{"formula": "Cr2La2CSi2", "sg": "I4/mmm, No. 139", "case": "(100) surface, film 9.9 angstroms in thickness", "xc": "DFT (PBEsol)", "D(E) averaged from about 0.2 eV below to about 0.2 eV above E_F [states/eV per atom]": 0.819, "spin polarization near E_F [%]": -6.35, "max. atomic spin moment m_s [Bohr magnetons]": 1.229}